Computed values

## BiK3Pu2S6 in C2/m
r2SCAN+rVV10 results
ΔHf: -1.64 eV per atom

## CrPo2 in Pnnm
r2SCAN+rVV10 results
ΔHf: -0.11 eV per atom

## CaGa2Pt2 in P4/nmm
r2SCAN results
ΔHf: -0.95 eV per atom

## Cs3Na3PbBr8 in R-3m
r2SCAN+rVV10 results
ΔHf: -1.71 eV per atom

## FrMg4Sb3 in P4/mmm
r2SCAN+rVV10 results
ΔHf: -0.62 eV per atom

## Ga2La6Mg in Immm
r2SCAN results
ΔHf: -0.32 eV per atom

## Ag2Mg8Rh in C2/m
r2SCAN results
ΔHf: -0.18 eV per atom

## BrF4Li in I-4
r2SCAN results
ΔHf: -1.66 eV per atom

## MgHf5Rh6 in Immm
r2SCAN results
ΔHf: -0.89 eV per atom

## CuF8Tl2 in C2/m
r2SCAN results
ΔHf: -1.94 eV per atom

## Co2Ge4Y3 in C2/m
r2SCAN results
ΔHf: -0.72 eV per atom

## Sr4AuGa3 in Pmm2
r2SCAN results
ΔHf: -0.54 eV per atom